DFT results

Formula	Symmetry	Functional	Total energy with respect to the Pbca structure [meV atom⁻¹]
orthorhombic Sc2O3 (scandium sesquioxide)	Pbcn	PBEsol	13.55